compound, space group, theory, remark, formation energy [eV per atom], experiment
rutile-type zirconium oxide, P42/mnm, RPBE, doubtful: it includes the strain energy of another functional's geometry, -3.17, ZrO2 (phase not stated): formation enthalpy = -258.2 kcal/mol (298 K)